First-principles data

compound & space group & case & method & remark & result \\
\hline
cesium magnesium aluminum phosphide (CsMgAlP$_2$) & C2/m, no. 12 & - & r²SCAN & doubtful & hole conductivity effective mass (directional harmonic mean) 1.332 m0 \\
RbLiH2Br2Cl2 & C2 & +1.2% uniaxial strain along [010] & r²SCAN & - & hole conductivity effective mass (directional harmonic mean) 2.025 m0 \\
C$_{18}$H$_{14}$N$_2$S$_4$ & P2$_1$/c, no. 14 & +0.5% biaxial strain parallel to (100) & r2SCAN+D3(BJ) & doubtful & hole conductivity effective mass (directional harmonic mean) 4.974 m0 \\
C26H10F2N4S2 & P-1 & at 1 GPa & LAK & doubtful & hole conductivity effective mass (directional harmonic mean) 1.697 m0 \\
PbAuTeF & P4/nmm, no. 129 & - & r²SCAN & - & hole conductivity effective mass (directional harmonic mean) 0.614 m0; G$_{VRH}$ 20.42 GPa; aggregate Young's modulus Y (VRH) 55.21 GPa; second-order elastic constant C$_{11}$ 101.7 GPa; second-order elastic constant C$_{12}$ 43.98 GPa \\
CsO$_2$I & C2/c, no. 15 & - & r²SCAN & - & hole conductivity effective mass (directional harmonic mean) 1.981 m0; G$_{VRH}$ 9.96 GPa; aggregate Young's modulus Y (VRH) 25.23 GPa; median energy of optical excitations 8.257 eV; ν (Hill average) 0.267 \\
magnesium cadmium zinc selenide (MgCd$_3$Zn$_2$Se$_6$) & P3m1, no. 156 & - & TASK & - & hole conductivity effective mass (directional harmonic mean) 0.501 m0 \\
scheelite-type VLuO$_4$ & - & +1.6% biaxial strain parallel to (001) & r²SCAN & doubtful & hole conductivity effective mass (directional harmonic mean) 2.215 m0 \\